{"compound": "aqueous-phase scission of the silicon–oxygen bond in Si(OH)₃-OSiH₃ (a molecular model for SiO₂) by HF", "system": "explicit solvation by 6 further H2O, 1 mol dm⁻³ etchant, by an associative mechanism", "method": "ωB97M-V/C-PCM//B3LYP-D4", "remark": "this method missed its lab check", "overall free-energy barrier ΔG‡ (25 °C, largest climb from the reactants or any earlier minimum) [kJ mol⁻¹]": 67.7, "log10 of the Eyring rate constant per bond (s⁻¹) at 25 °C and 1 M etchant": 0.9}
{"compound": "the reactant complex of the gas-phase ligand exchange IrF6 + AlH(CH3)2 → IrHF5 + Al(CH3)2F", "system": "quartet", "method": "ωB97M-V//ωB97X-D3(BJ)", "remark": "not checked against measurements; strong spin-orbit coupling is left out", "relative enthalpy at 298 K (vs. separated reactants) [kJ mol⁻¹]": -254.8}
{"compound": "the aqueous cleavage of the Si-Cl bond of Si(OSiH3)2(OH)-Cl (a cluster model of SiO2 with leftover Cl) by water", "system": "3 further explicit waters, in pure water, associative path", "method": "PBE0-D3(BJ)/SMD//B3LYP-D4", "remark": "this method missed its lab check; the change with temperature is unreliable", "per-bond log10 TST rate (rate in s⁻¹) in water alone at T = 80 °C": 4.5, "per-bond log10 TST rate (rate in s⁻¹) in water alone at T = 160 °C": 4.6}
{"compound": "α-PbO₂-type TiO₂ supercell of 8 formula units with 2 Ti replaced by Sc and another 1 by Mo", "system": "most stable of the configurations tested, unstressed", "method": "LDA", "remark": "the same calculation in r2SCAN+rVV10 missed its lab check; these methods wrongly put other TiO2 phases below rutile; the α-PbO2-type cell's phonons weren't tested", "energy with the rutile phase taken as zero [meV per formula unit]": -64.4}
{"compound": "bare C54-phase TiSi₂(001)", "system": "inhibitor layer of acetic acid (bound by AcOH → C2H3O2* + H*), cell footprint 1.57 nm²", "method": "r²SCAN+rVV10", "remark": "this method missed its lab check on layers' densities and losses; the slab has a lower form", "maximum coverage before sites run out or added molecules gain over 1.5 eV less than the first [molecules per nm²]": 3.2}
{"compound": "reactant complex of the gas-phase abstraction Cu(iPr-amd) + OH → Cu(CH3CH(CH3)NC(CH3)NC(CH3)CH3) + H2O", "system": "doublet; iPr-amd: N,N'-diisopropylacetamidinate", "method": "PW6B95-D3(BJ)//ωB97X-D3(BJ)", "remark": "not checked against measurements", "relative enthalpy at 298 K (vs. separated reactants) [kJ mol⁻¹]": -285.7}
{"compound": "β-Si3N4(0001) with 6.0 OH and 6.0 NH per nm²", "system": "tetrakis(ethylmethylamido)hafnium adsorbed, 1.50 nm² cell", "method": "optB88-vdW//r²SCAN+rVV10", "remark": "not checked against measurements; the slab has a lower form", "molecular adsorption energy (negative if bound) [eV]": -1.36}
{"compound": "3C-SiC (F-43m) with N on 1.56% of the Si sites (7.6×10²⁰ cm⁻³)", "system": "periodic array of neutral dopants, at the undoped r2SCAN lattice, site symmetry 3m, no spin-orbit coupling", "method": "LAK on r²SCAN geometries", "remark": "not checked against measurements", "net magnetic moment per dopant [μ_B]": 1, "μ(N) [μ_B]": 0.21, "magnetic moment on the atoms neighboring N [μ_B]": 0.29}
{"compound": "α-quartz SiO2", "space_group": "P3221", "system": "Zr on Si's site next to a vacancy of Si, charge -1, spin 1/2, about C1 symmetry, nucleus: O with 1 Si at 1.59 Å and 1 Zr at 2.10 Å, part of the defect, 2.66 Å from the atom with the most spin", "method": "HSE06", "isotropic ¹⁷O hyperfine constant A_iso [MHz]": -6.72, "uniaxial hyperfine constant b of the oxygen-17 nucleus (A∥ = a + 2b) [MHz]": -4.53, "¹⁷O NQCC [MHz]": -3.74, "quadrupole asymmetry parameter": 0.30, "site spin magnetisation (Voronoi-cell integration) [electrons]": 0.024, "atomic s spin population ρs (PAW sphere) [electrons]": 0.001}
{"compound": "Al(CH3)I2 adsorbed on Al/Sc-terminated Al3Sc(111)", "method": "detailed balance with unit sticking on rev-vdW-DF2", "remark": "this method missed its lab check on binding energies", "base-10 logarithm of the desorption rate constant in s⁻¹ at 200 °C": -5.6, "base-10 logarithm of the desorption rate constant in s⁻¹ at 300 °C": -1.7, "base-10 logarithm of the desorption rate constant in s⁻¹ at 400 °C": 1.1}
{"compound": "bare Mo(110)", "system": "HfCl4 adsorbed on a full inhibitor layer of aniline (bound by aniline → C6H6N* + ½ H2; 2.6 per nm²), less one molecule per cell,, 1.54 nm² cell, gas at 10 Pa", "method": "transition-state theory on optB88-vdW//r²SCAN+rVV10", "remark": "not checked against measurements; with estimated vibrations", "log10 of the equilibrium site occupancy (fraction of sites) by the intact molecule at 250 °C, neglecting reactions": 0.0}
{"compound": "amorphous HfO₂ surface with an OH density of 6.7 nm⁻²", "system": "reaction [C2H5O]* + HfI4 → I* + [C2H5O]HfI3 at a full inhibitor layer of ethanol (bound by EtOH + OH* → C2H5O* + H2O; 5.9 per nm²), less one molecule per cell,, cell footprint 1.19 nm²", "method": "optB88-vdW//r²SCAN+rVV10", "remark": "not checked against measurements; a lower path may exist; from a constrained structure, not a true saddle; one patch of a glass that a learned potential made; the top may be a constrained point on the way into the layer", "transition-state energy relative to the separated reactants [eV]": -0.23}
{"compound": "Au substituting for Si at the Σ7 (321)[-111] symmetric tilt grain boundary in diamond-cubic Si", "system": "substituting on the most open Si site, charge 0, one solute atom per 1.66 nm²", "method": "r²SCAN", "remark": "not checked against measurements", "segregation energy ΔE_seg from a bulk Si substitutional site (negative if bound) [eV]": -0.93}
{"compound": "CN-covered Si-terminated NiSi₂(111)", "system": "1.15 nm² of surface per periodic cell", "method": "rev-vdW-DF2", "WF at 0.9 per nm² [eV]": 5.51, "Bader net charge per adsorbed species (mean) at 0.9/nm² [e]": -0.84, "WF at 3.5 per nm² [eV]": 7.23, "Bader net charge per adsorbed species (mean) at 3.5/nm² [e]": -0.80, "WF at 5.2 per nm² [eV]": 8.03, "Bader net charge per adsorbed species (mean) at 5.2/nm² [e]": -0.78}
{"compound": "P21/c monoclinic phase of ZrO₂ with Bi dopants at 6.25% of cation sites and charge-neutralizing O vacancies at 1.56% of sites", "system": "zero stress, one Zr₃₀Bi₂O₆₃ special quasirandom structure (SQS)", "method": "r²SCAN+rVV10", "Bi effective coordination number": 6.0, "average first-shell bond length of Bi [Å]": 2.292, "Zr effective coordination number": 6.7, "average first-shell bond length of Zr [Å]": 2.143, "O effective coordination number": 3.4, "average first-shell bond length of O [Å]": 2.148}
{"compound": "IrClBr₂ + Cl channel of gas-phase IrCl₂Br₂ dissociation", "method": "PBE0-D3(BJ)//ωB97X-D3(BJ)", "remark": "not checked against measurements; a ground state's spin is unsure", "bond strength (BDE, 0 K) [eV]": 2.29}
{"compound": "the gas-phase reaction Hf(CH3)2Cp2 → Hf(cyclo[CCHCHCHCH])(CH3)Cp + CH4", "method": "transition-state theory on ωB97M(2)//PBE0-D3(BJ) with Lindemann falloff", "remark": "the same calculation in ωB97M-V missed its lab check on main-group rates", "log10(k_uni/s⁻¹) at 300 °C, 100 Pa N₂ buffer gas": -8.9}
{"compound": "C14 Laves phase Mg₂Cu₃Si", "method": "HSE06", "remark": "not checked against measurements", "ρ₀λ product along a (constant mean free path approximation) [×10⁻¹⁶ Ω m²]": 21.2, "ρλ along the c axis at constant λ [×10⁻¹⁶ Ω m²]": 9.49, "ρλ averaged over directions at constant λ [×10⁻¹⁶ Ω m²]": 15.0}
{"compound": "amorphous In-Ga-Zn-O (In:Ga:Zn = 3:1:1)", "system": "In atom (bonded to 6 O; 3.35 Å from the defect) at an O vacancy holding one H (charge +1; as H on metal; the missing O was bonded to 2 In, 1 Ga and 1 Zn; nearest metals Ga at 1.9 Å, In at 2.4 Å, In at 2.5 Å, Zn at 2.6 Å and In at 3.4 Å)", "method": "LAK on r²SCAN geometries", "remark": "such values missed their lab check, which had only other elements; a learned potential made the glass", "¹¹⁵In C_Q [MHz]": 242}
{"compound": "(111) surface of copper with one adatom", "system": "reaction Cu* + HCOOH(g) → Cu(HCOO)(g) + 0.5 H2(g) at the added Cu atom (originally bonded to 3 Cu), simulation cell with a 1.37 nm² cross-section parallel to the surface", "method": "rev-vdW-DF2//r²SCAN+rVV10", "remark": "not checked against measurements", "overall reaction energy per removed atom [eV]": 1.95}
{"compound": "(0001)-oriented wurtzite-phase ZnO, surface-hydroxylated to 5.6 bridging OH groups/nm²", "system": "surface O atom (bonded to 4 Zn; 1.7 Å below the surface's top heavy atom; one of 6 alike)", "method": "PBEsol ΔSCF on r²SCAN+rVV10 geometries", "remark": "the slab has an unscreened polarization field; the slab's own field lowers the top's lines by roughly 0.2 eV against the substrate's", "ΔBE(O 1s) vs. the substrate peak [eV]": -0.02}
{"compound": "RuOI₂⁺ formation from gas-phase RuO₂I₂ (e⁻ + RuO₂I₂ → RuOI₂⁺ + O + 2e⁻)", "method": "ωB97M-V//ωB97X-D3(BJ)", "remark": "not checked against measurements", "thermodynamic threshold (T = 0 K) [eV]": 12.87}
{"compound": "surface dissociation step CH₂CH* + * → CH₂C* + H* on Co/Si-terminated CoSi(100)", "method": "r²SCAN+rVV10//rev-vdW-DF2", "remark": "the same calculation in rev-vdW-DF2 missed its lab check; the slab's lower magnetic state isn't used", "ETS − EIS, with the adsorbed reactant as initial state [eV]": 1.20}
{"compound": "P42/nmc-phase HfO₂ whose cation sites are 6.25% Nd and whose O sites are 1.56% vacant, the vacancies compensating the dopant", "system": "film constrained in plane to the (111) net of the polar phase, biaxially strained by 0%, own lowest-energy orientation, alloy modeled by one Hf₃₀Nd₂O₆₃ SQS", "method": "r²SCAN", "remark": "not checked against measurements; the tetragonal cell is distorted, and is tetragonal only on average", "shortest edge length of the pseudo-cubic unit cell [Å]": 5.115, "middle pseudocubic lattice parameter [Å]": 5.121, "pseudocubic long-axis length [Å]": 5.173}